crystal & symmetry & method & DOS effective mass m$_d$* of the conduction band [m0] & N$_C$ (300 K) [cm^-3] & E(next same-spin CB) − E(lowest CB) [eV] & effective mass of holes [m0] & hole DOS mass m$_{dh}$ [m0] & effective valence band density of states (300 K) [cm^-3] \\
\hline
MnAl$_2$I$_8$ & C2/m, monoclinic & r²SCAN+U+rVV10 & 1.2 & 3.3e+19 & 0.18 & 3.7 & 4.1 & 2e+20 \\